First-principles data

Crystal, Symmetry, System, observed, Theory, Remark, Result
W2TeO9, No. 65, -, -, r²SCAN, -, cell volume per atom 14.7 A^3/atom
zirconium niobium nitride ZrNbN2, No. 187, -, -, r²SCAN, -, density of electronic states g(E) within roughly 0.2 eV on either side of the Fermi level 0.384 states/eV per atom; Fermi velocity averaged over the Fermi surface 4.170 10⁵ m/s
zinc antimonide Zn3Sb2, No. 224, -, -, GGA-PBEsol, -, cell volume per atom 24.4 A^3/atom
rock-salt CsCl, -, uniaxial strain ∥ [110]: -2%, unstrained CsCl (Pm-3m): band gap 8.3 eV, HSE, -, calculated band-gap energy 6.27 eV
AlBN2, Amm2, at 2 GPa, -, rev-vdW-DF2, doubtful, effective mass of electrons 0.67 m₀
scandium indium nitride Sc2InN3, No. 139, (001) in-plane biaxial strain of -1.5%, -, GW (G0W0@PBEsol), -, calculated minimum vertical band gap 1.684 eV
Ge3Si, R3m, +3.6% shear strain between [0001] and [11-20], -, GGA-PBEsol, -, average nearest-neighbor distance 2.414 Å; shortest center-to-vertex distance in the Ge coordination polyhedron 2.405 Å; longest Ge bond length in the first coordination shell 2.463 Å
Ti5CN4, No. 12, (001) in-plane biaxial strain of -2%, -, LDA, -, density of electronic states g(E) within roughly 0.2 eV on either side of the Fermi level 0.341 states/eV per atom
barium titanium oxide BaTiO3, No. 38, (100) in-plane biaxial strain of +2.4%, -, GGA-PBE, -, lowest Γ-point phonon frequency excluding acoustic modes (imaginary reported as negative) 133.0 1/cm
NiBr2, -, "sheet, on the lattice of NiCl2", -, GGA-PBE, -, net spin moment 0.67 μB per atom
W4Mo, C2/m, -, -, PET-OMat-S (machine-learned potential), -, cell volume per atom 16.1 A^3/atom
CdBiO2Cl, No. 11, "ε = +1% along [001], all other strain components zero", -, PBE+D3, doubtful, direction-averaged hole mass mh (harmonic mean) 1.500 m₀
WSSe, -, sheet, -, GGA-PBE, -, lattice constant a 3.253 Å; average nearest-neighbor distance 2.465 Å; thickness excluding van der Waals radii 3.250 Å
ScAl5N6, R3, "+3% biaxial strain in the (11-20) plane, other dimensions held", -, LDA, -, effective mass of electrons 0.31 m₀
NaGaSeTe, P4mm, -, -, MACE-MPA-0 (machine-learned potential), -, formation energy -0.33 eV per atom
barium indium silicide BaIn4Si3, No. 123, uniaxial strain ∥ [100]: +1.6%, -, GGA-PBE, -, "density of electronic states g(E) within roughly 0.2 eV on either side of the Fermi level 0.477 states/eV per atom; strain energy Es 0.302 meV per atom; σ (uniaxial, tension positive) 0.201 GPa"
Be12Ta intermetallic, No. 139, (100) in-plane biaxial strain of +1.5%, -, GGA-PBEsol, -, density of electronic states g(E) within roughly 0.4 eV on either side of the Fermi level 0.190 states/eV per atom; mean in-plane stress σ∥ (positive = tensile) 5.314 GPa
rubidium iodide RbI, -, freestanding sheet, -, LDA, -, calculated band-gap energy 3.86 eV
ruthenium niobium oxide RuNbO4, No. 65, strained +2.25% in shear between [001] and [010], -, r²SCAN, -, net spin moment 0.21 μB per atom
cubic perovskite KNiF3, No. 221, (001) in-plane biaxial strain of +1.5%, -, LDA+U, not the ground state, net spin moment 0.40 μB per atom
GeSb2STe3, -, "sheet, -1.6% uniaxial strain along a shortest lattice vector", -, GGA-PBEsol, -, calculated band-gap energy 0.21 eV
hafnium zirconium sulfide HfZr3S8, No. 166, at 7.5 gigapascals, -, PET-OMat-S (machine-learned potential), -, cell volume per atom 19.1 A^3/atom
ZrSn3S6Se2, No. 8, -, -, MACE-MPA-0 (machine-learned potential), -, Hill shear modulus 19.96 GPa; Young's modulus (Voigt–Reuss–Hill average) 49.61 GPa
AuHF2, No. 123, -, -, GGA-PBE, -, density of electronic states g(E) within roughly 0.2 eV on either side of the Fermi level 0.210 states/eV per atom; Fermi velocity averaged over the Fermi surface 8.802 10⁵ m/s
Ge3Si7, Cm, -1.2% uniaxial strain along [100], -, GFN1-xTB (tight binding), -, calculated minimum vertical band gap 0.513 eV
rutile VO2, -, (110) in-plane biaxial strain of +2.4%, -, GGA-PBEsol, -, density of electronic states g(E) within roughly 0.2 eV on either side of the Fermi level 0.549 states/eV per atom; spin polarization around the Fermi energy 95.92 %; maximum local spin moment 0.859 μ_B; mean in-plane stress σ∥ (positive = tensile) 13.16 GPa
tungsten titanium oxide WTi3O8, No. 21, (010) in-plane biaxial strain of -1.5%, -, GGA-PBEsol, -, longest O bond length in the first coordination shell 2.033 Å; εzz (z normal to the (010) plane) 2.876 %
Mo4S5Se3, No. 156, (0001) in-plane biaxial strain of +1%, -, LDA, -, calculated band-gap energy 0.00 eV
Sc2GeSiO7, No. 8, (010) in-plane biaxial strain of +0.8%, -, GGA-PBEsol, -, effective mass of electrons 2.34 m₀
Co6Ge2Si, No. 174, in the unit cell of Pt6Ge2Si, -, GGA-PBEsol, -, density of electronic states g(E) within roughly 0.2 eV on either side of the Fermi level 1.417 states/eV per atom; spin polarization around the Fermi energy -80.35 %; maximum local spin moment 1.225 μ_B
MgCdZn2O4, Ima2, -, -, TPSS, doubtful: it includes the strain energy of another functional's geometry, total energy with respect to the Pm-ordered phase -0.375 meV per atom
lead selenide PbSe, No. 194, -, -, LDA, -, lowest Γ-point phonon frequency excluding acoustic modes (imaginary reported as negative) 36.14 1/cm